Compound  Space group  System  Functional  Remark  Result
clean amorphous InGaZnO4 surface  -  band of the umbrella of CH3 bonded to Al (the higher in wavenumber of 2 such; one mode per cell) at the reacting site before the step AlMe2* → AlMe* + Me* (earlier: AlMe3 monomer dissociates at its bond to Me), A_cell = 1.2 nm²  r²SCAN+rVV10  such values missed their lab check in r2SCAN+rVV10; one small patch, and a learned potential made the glass  harmonic frequency 1211 cm-1; harmonic band position after H → D exchange 952 cm-1
Rh(Me-amd)(CO)2(g) + HCl(g) → RhCl(CO)2(g) + HMe-amd(g)  -  HMe-amd: N,N'-dimethylacetamidine, Me-amd: N,N'-dimethylacetamidinate  transition-state theory with Eckart tunneling on ωB97M-V//ωB97X-D3(BJ)  this method missed its lab check on rates; overstated, as the saddle lies below the reactants; the pair may be trapped as a complex  high-pressure-limit log₁₀(reaction efficiency per collision) at 200 °C -2.6; high-pressure-limit log₁₀(reaction efficiency per collision) at 300 °C -2.9
reaction Mo(N(CH3)2)4* + H* → Mo(N(CH3)2)3* + HN(CH3)2* on Si-terminated tetragonal MoSi2(112) precovered with 4.8 H per nm²  -  lateral cell area: 1.65 nm²  r²SCAN+rVV10//rev-vdW-DF2  the same calculation in rev-vdW-DF2 missed its lab check on clean surfaces' barriers; the barrier may be too low, as DFT didn't follow the whole path; DFT didn't follow the whole path  activation energy E_a (reference: reactants adsorbed separately) 1.48 eV
extra Mg atom in borophosphosilicate glass at a 3:2:14 ratio of B to P to Si  -  q = 0, cell-to-cell mean  PBEsol on r²SCAN geometries  not checked against measurements; the glass is a bond-switching model; a lower path may be missing  migration barrier over 10 Å from the lowest-energy site 2.31 eV
Ru(0001), with a quarter layer of O in hcp hollows (2×2)  -  band of the rock of CH3 bonded to O (2 modes per cell) at the reacting site after the step MeOH → OMe* + H* (MeOH dissociates at a bond to H), A_cell = 1.0 nm²  PBEsol  such values missed their lab check in r2SCAN+rVV10; the product may have lower forms  intensity-weighted ⟨ν̃_harm⟩ 1105 cm-1
cubic Al2Pt  Fm-3m, No. 225  free-standing 0.94 nm diameter [100] nanowire, 24 atoms/cell, cell formula Al16Pt8  r2SCAN  -  DOS at E_F 0.309 states/(eV atom)
cubic AlAs  F-43m, No. 216  recoiling As atom, PKA coordinated by 4 Al, 144-atom supercell, 0 K, recoil about 3° off [110] and 33° from the direction to a bonded neighbor, impact parameter 0.2 Å with the As atom 4.0 Å ahead, single trajectory, PKA energy 32.6 eV  PBEsol on r²SCAN geometries  not checked against measurements  stored energy of the relaxed damage 4.95 eV
migration of nickel in the plane of the coincidence interface between Rh(111) and the Ti-terminated (111) face of TiN  -  16:13 coincidence cell, rotation angle 13.9°, TiN strained by -0.4% and -0.4%  r2SCAN  this method missed its lab check; an idealized interface; metastable, as the host can rebuild around the defect  sum of migration energy along [-101] and any defect formation energy 3.19 eV; sum of migration energy along [1-21] and any defect formation energy 3.19 eV; activation energy in the easiest direction minus the bulk value -0.24 eV; E_a,gb(min) − E_a,bulk + ΔE_seg -0.37 eV
stepped Pt(100) surface with a single Sn adatom at a close-packed step  -  -  r²SCAN+rVV10  the program warned about an electronic state  step attachment energy at the ascending step edge, relative to the terrace (negative if bound to the step) -0.105 eV
tetragonal TiBaO3  P4mm, No. 99  iridium atom occupying a barium lattice site  DD-RSH-CAM  the perfect host is probably unstable at 0 K; this charge state isn't settled  d_NN(Ir–O) at q = +2 1.90 Å; magnitude of the Ir displacement from its lattice site for defect charge +2 1.04 Å; d_NN(Ir–O) at q = +1 1.91 Å; magnitude of the Ir displacement from its lattice site for defect charge +1 1.05 Å; d_NN(Ir–O) at q = 0 1.96 Å; magnitude of the Ir displacement from its lattice site for defect charge 0 1.54 Å
orthorhombic NiSi  Pnma, No. 62  randomly placed F atoms on Si sites, concentration 24% on the silicon sublattice, 12.0 per 100 sites overall, frozen ions, orientationally averaged  PBEsol + Kubo-Greenwood  the lattice partly rebuilt itself on relaxing; a cell changed shape, which a film might not allow; not fully relaxed  ρ_0 201 μΩ·cm; residual electrical resistivity normalized by defect concentration 17 μΩ cm per % of sites
monoclinic Al7BN8  Cm, No. 8  tungsten interstitial defect, ordered compound, μ_i set to the pure elements  r²SCAN with HSE06 band edges  a lower state may be missing; not checked against measurements  formation energy with the Fermi level at midgap 4.85 eV; ground-state defect charge for E_F − E_V = E_g/2 0.00 e